Calculated properties

We ran r²SCAN on Fe interstitial at the (111) ISF in silicon (Fd3̄m) (charge 0) and found that its Fe magnetic moment at the lowest-energy site in the fault is 1.68 Bohr magnetons and its local magnetic moment on Fe in the bulk-like region away from the fault is 1.93 Bohr magnetons.

We ran r²SCAN+rVV10 on OH adsorbed on W(110), with half a layer of O in threefold hollows (2×1) (coverage 0.88 per nm², intact) (remark: not checked against measurements) and found that its adsorbate binding energy E_b (more negative = stronger binding) is -4.27 eV.

When vacancy-compensated Al-doped Pca2₁ Hf₀.₅Zr₀.₅O₂, Al on 6.25% of cation sites and vacancies on 1.56% of O sites ((001) film at -1% biaxial strain, one quasi-random Hf15Zr15Al2O63 cell, single domain, axis 1 the long one and 3 along the polarization as counted from fluorite) is calculated with r²SCAN+rVV10, the e33^clamped-ion is 0.59 C/m², the ionic contribution to the piezoelectric coefficient e33 is -1.74 C/m² and the clamped-ion elastic modulus C33 is 459 GPa.

We ran LDA on PBEsol geometries on randomly placed C atoms on N sites in TaN (Fm-3m) (12.0 per 100 lattice sites, or 24% of the N sites) (remark: the perfect host distorts too) and found that its Fermi-level DOS per atom is 0.32 states/(eV atom).

We ran harmonic transition-state theory on RPBE//rev-vdW-DF2 on the reaction Ru(dmbd)* → Ru* + dmbd* on Ru(10-15) (dmbd: 2,3-dimethylbutadiene) and found that its log10 of the forward rate coefficient in s⁻¹ at 200 °C is 8.7, its log10 of the forward rate coefficient in s⁻¹ at 300 °C is 9.4, its log10 of the forward rate coefficient in s⁻¹ at 400 °C is 9.9 and its log10 of the reverse reaction rate per site in s⁻¹ at unit coverages and 300 °C is 6.8.

We ran RPBE on r²SCAN geometries on cobalt hopping between interstitial positions in niobium nitride (Nb₄N₃) (I4/mmm) (remark: not checked against measurements) and found that its barrier to long-range 3D migration is 3.48 eV and its highest saddle-point energy along the Co diffusion path relative to bulk Co is 5.86 eV.

When the gas-phase reaction Co(tfac)2 → Co(tfac) + tfac (tfac: trifluoroacetylacetonato) is calculated with a collision-limit estimate on r²SCAN-D4//PBE0-D3(BJ) (remark: not checked against measurements), the upper bound on log10(k∞/s⁻¹) at 200 °C is -27.6, the upper bound on log10(k∞/s⁻¹) at 300 °C is -19.1 and the upper bound on log10(k∞/s⁻¹) at 400 °C is -13.2.

When the band of the O-H stretch of weakly hydrogen-bonded OH bonded to Si (2 modes per cell) at the reacting site after the step O-H* + Si(nPr)(OMe)3 → O-Si(nPr)(OMe)2* + MeOH on α-cristobalite SiO₂(101) with a single-silanol density of 4.9 nm⁻² (1.6 nm² cell) is calculated with rev-vdW-DF2 (remark: such values missed their lab check in r2SCAN+rVV10; the product may have lower forms), the mean harmonic wavenumber weighted by IR intensity is 3577 cm⁻¹.